PBE gives S5SeSn3 (P3m1, no. 156) a theoretical band gap of 0.84 eV. SCAN gives C2Ge2Pb3Sn (P3m1, no. 156) (remark: doubtful: it includes the strain energy of another functional's geometry) an enthalpy of formation of 0.90 eV atom⁻¹. r2SCAN gives titanium tantalum silicide (TiTaSi2) (Pm, no. 6) a min. Si–1NN distance of 2.555 Å and a longest Si bond length in the first coordination shell of 3.019 Å. vdW-DF2 predicts that mercury zinc sulfide (HgZnS2) (P63mc, no. 186) (remark: doubtful: the gap is so narrow that the bands may be crossed or inverted) has a theoretical smallest direct gap of 0.103 eV. PBEsol predicts that intermetallic Ru2Ir5Co5 (P3m1, no. 156) (+1% (10-10) biaxial strain) has an electronic density of states near the Fermi level (within about 0.4 eV) of 1.195 states/eV per atom, a spin polarization ratio near the Fermi energy of -1.96 %, a highest spin magnetic moment among all atomic sites of 1.675 Bohr magnetons, an E_strained − E_unstrained of 4.583 meV atom⁻¹ and a mean in-plane stress σ∥ (positive = tensile) of 5.532 GPa. revPBE+D3(BJ) gives GeMg2O6Sn (R3, no. 146) a B0 of 151 GPa. PBE predicts that a nanosheet of gold gallium bromide (AuGaBr4) has an average distance from each atom to its closest neighbor of 2.616 Å, a thickness t measured between outermost atomic centres of 3.198 Å, a unit-cell edge length a of 3.843 Å, a unit-cell edge length b of 7.529 Å and a mean distance d_avg of the 6 nearest atoms from the Au site of 2.954 Å. r²SCAN+SOC predicts that Pt2GeSi (Pmn21) (+1% biaxial strain in the (010) plane) (remark: doubtful: it includes the strain energy of another functional's geometry) has an E_strained − E_unstrained of 0.898 meV atom⁻¹. TPSS gives magnesium manganese sulfide (MgMnS2) (P-4m2, no. 115) (remark: doubtful) a conduction-band effective mass of 1.28 m₀. PBE+D3(BJ) predicts that tungsten vanadium sulfide (WVS4) (P-3m1, no. 164) (+1% (0001) biaxial strain) has a unit-cell edge length a of 3.178 Å, a c of 23.60 Å, a crystal density of 5.842 g cm⁻³, an average distance from each atom to its closest neighbor of 2.381 Å, a min. S–1NN distance of 2.348 Å and a longest S bond length in the first coordination shell of 2.412 Å. PBEsol gives CoPt (P63/mmc) a softest optical mode frequency at q = 0 (negative if unstable) of 72.16 1/cm. PET-MAD-S 1.6 (machine-learned potential) gives niobium zirconium oxide (NbZr2O6) (Immm, no. 71) an atomic volume of 10.7 Å³/atom. PBE predicts that N5TaTi2VZr (Imm2, no. 44) (-4.5% [001] uniaxial strain) has a theoretical band gap of 0.00 eV. PET-OMat-S (machine-learned potential) predicts that aluminum indium antimonide (Al3InSb4) (Pm-3m, no. 221) has an atomic volume of 25.2 Å³/atom. PBEsol predicts that GaInNSb (R3m, no. 160) (-2.4% axial strain along [0001] at fixed cross-section) (remark: doubtful) has a mean Fermi speed of 4.184 10⁵ m/s and an E_strained − E_unstrained of 5.116 meV atom⁻¹. PBEsol predicts that wolframite-type MgO4W ((100) in-plane biaxial strain of +1.6%, no out-of-plane cell relaxation) has a conduction-band effective mass of 2.39 m₀.